According to optPBE-vdW, TbB6 (space group Pm-3m) has a magnetic moment of 0.80 μB/atom.
According to PBEsol+SOC, EuZn2Sn2 (space group P4/nmm) has a magnetic moment of 1.38 μB/atom.
At the PBEsol level, BaMnAs2O8 (space group C2/m) (remark: not the ground state) shows a magnetic moment of 0.25 μB/atom.
According to HSE06, Nd2Ni2Al (space group Immm) has a magnetic moment of 1.20 μB/atom.
At the HSE06 level, the (010) face of NiWO4 (space group P21/c) (7.0-Å-thick slab) shows a magnetic moment of 0.33 μB/atom.
According to r2SCAN+D3(BJ)-ATM, VTlF2 (space group R-3m) has a magnetic moment of 0.75 μB/atom.
At the HSE06 level, NaVF4 (space group P21/c) shows a magnetic moment of 0.33 μB/atom.
According to optB88-vdW, the (11-20) surface of Ir2Co5 (space group R-3m) (6.5 Å film) has a magnetic moment of 1.25 μB/atom.
According to PBEsol, a slab model of the (110) surface of Pd8In (approximately 12 Å thick, {100} in cubic notation, with nickel replacing the outermost palladium) has a magnetic moment of 0.27 μB/atom.
At the PBEsol level, Np2Ni2In (space group P4/mbm) (remark: not the ground state) shows a magnetic moment of 1.41 μB/atom.
According to HISS, a slab model of the (001) surface of MoCo2 (~8 Å thick ({0001} of the parent hexagonal lattice), outermost Co replaced by Ni) has a magnetic moment of 0.93 μB/atom.
At the PBEsol level, CoAgCu (space group C2/m) shows a magnetic moment of 0.53 μB/atom.
According to r2SCAN+rVV10, MnSnSe4 (space group P2/m) has a magnetic moment of 0.49 μB/atom.
According to HSE06, the (010) surface of Co2Hf3Ge4 (space group C2/m) (6.0 Å film) has a magnetic moment of 0.33 μB/atom.
At the PBEsol level, the (001) surface of FeCo2 (space group C2/m) (7.9 Å film) shows a magnetic moment of 2.07 μB/atom.
At the HSE03 level, a slab model of the (11-20) surface of NiF3 (≈10 Å thick, F → H substitution at the outermost F sites) shows a magnetic moment of 0.25 μB/atom.
According to PBEsol, the (001) face of CoPt5Ni6 (space group Immm) (11.2-Å-thick slab) has a magnetic moment of 0.64 μB/atom.
According to optB88-vdW, the (11-20) surface of CoAl5 (space group P-3m1) (8.4 Å film) has a magnetic moment of 0.09 μB/atom.
According to r2SCAN, the (100) face of BaCrS2 (space group P4/nmm) (9.1-Å-thick slab) has a magnetic moment of 1.00 μB/atom.
At the HISS level, the (001) surface of CrAl2 (space group I41/amd) (11.5 Å film) shows a magnetic moment of 1.22 μB/atom.
At the HSE06+D3(BJ) level, a free-standing 2D crystal of ZrV2SnSe8 (space group C2) (2 ML) shows a magnetic moment of 0.17 μB/atom.
According to r2SCAN, a slab model of the (010) surface of MnIr5 (≈11 Å thick, Ir → Pt substitution at the outermost Ir sites) has a magnetic moment of 0.62 μB/atom.
At the PBEsol level, a slab model of the (100) surface of CrCo5 (approximately 7 Å thick, {110} in cubic notation, with rhodium replacing the outermost cobalt) (remark: doubtful) shows a magnetic moment of 0.56 μB/atom.
According to LDA, a sheet of Cr2Se2ClI (space group Pmm2) (1 layer) has a magnetic moment of 1.00 μB/atom.
At the HSE06 level, BaRuV2O8 (space group P-3m1) shows a magnetic moment of 0.17 μB/atom.
At the r2SCAN level, the (100) face of Fe4Pt4Ni (space group I4/mmm) (8.1-Å-thick slab) shows a magnetic moment of 1.67 μB/atom.
At the r2SCAN level, the (101) face of Sr3Co2O4Cl2 (space group I4/mmm) (3.8-Å-thick slab) shows a magnetic moment of 0.55 μB/atom.
At the r2SCAN level, the (001) face of CoCrP2 (space group P21/m) (5.8-Å-thick slab) shows a magnetic moment of 0.73 μB/atom.
At the PBEsol level, the (100) face of HoRu2Ge2 (space group I4/mmm) (8.4-Å-thick slab) shows a magnetic moment of 0.74 μB/atom.
According to v2-sregTM, CrRu5Al4 (space group P4/mmm) has a magnetic moment of 0.12 μB/atom.
According to PBEsol, the (110) face of Hf3TaFe4 (space group P4/mmm) (8.7-Å-thick slab) has a magnetic moment of 0.07 μB/atom.
At the r2SCAN level, K2MoCl4Br2 (space group C2/m) shows a magnetic moment of 0.22 μB/atom.